{"formula": "CuFe3P4O16", "sg": "Pm", "xc": "r²SCAN+U", "NN P–O separation [Å]": 1.50, "NN Cu–O separation [Å]": 1.80, "NN Fe–O separation [Å]": 1.90}
{"formula": "CsGdC2O6", "sg": "P-1", "xc": "r²SCAN", "NN C–O separation [Å]": 1.27, "NN Gd–O separation [Å]": 2.33, "NN Cs–O separation [Å]": 2.96}
{"formula": "C14H12Cl2N2O2Os", "sg": "C2/c", "xc": "r²SCAN+rVV10", "NN H–C separation [Å]": 1.08, "NN C–O separation [Å]": 1.15, "NN N–C separation [Å]": 1.34, "distance between nearest carbon atoms [Å]": 1.38, "NN Os–C separation [Å]": 1.86, "NN Os–Cl separation [Å]": 2.41}
{"formula": "monoclinic praseodymium scandium borate", "xc": "r²SCAN", "NN B–O separation [Å]": 1.37, "NN Sc–O separation [Å]": 2.05, "NN Pr–O separation [Å]": 2.45}